{"compound": "3C-SiC (space group F-43m) doped with 1.5×10²¹ cm⁻³ Ga occupying 3.12% of the C sites", "system": "periodic array of neutral dopants, at the undoped r2SCAN lattice, no spin-orbit coupling", "method": "LAK on r2SCAN geometries", "remark": "not checked against measurements; the valence band edge is ill-defined", "calculated mean energy of the lowest minority-spin impurity band in the gap (above the valence band edge) [eV]": 0.94, "calculated bottom of the lowest minority-spin impurity band in the gap (above the valence band edge) [eV]": 0.78, "calculated top of the lowest minority-spin impurity band in the gap (above the valence band edge) [eV]": 1.41, "lowest in-gap impurity-band occupancy (minority spin) [%]": 96, "share on Ga of the lowest minority-spin impurity band in the gap [%]": 31, "contribution of the neighbors of Ga to the lowest minority-spin impurity band in the gap [%]": 28}